{"compound": "OH adsorbed on AlN(0001), with OH on three in four of the top Al atoms and H2O on the rest", "system": "coverage 1.00 per nm², reacted: OH2 (with H from the surface, unbound)", "method": "r²SCAN+rVV10", "remark": "the slab has an unscreened polarization field; the surface is metastable, as it has a lower form", "q_Bader(adsorbate), summed over its original atoms [e]": -0.23, "adsorption-induced vacuum level shift [eV]": 0.24, "absolute net spin population of the adsorbate from Hirshfeld analysis [μ_B]": 0.58}
{"compound": "reaction Al(C2H5)* → Al* + C2H5* on Al-terminated Al3Ti(110) precovered with 10.7 C per nm²", "system": "simulation cell of 1.4 nm² in the surface plane", "method": "harmonic transition-state theory on RPBE//rev-vdW-DF2", "remark": "the surface itself rearranges; the layer rearranges into a lower form than its reference; the layer has a lower arrangement that the search missed; may include a further rebuilding of the surface", "log10 kb (s⁻¹ per site, unit coverages) at 300 °C": 5.2}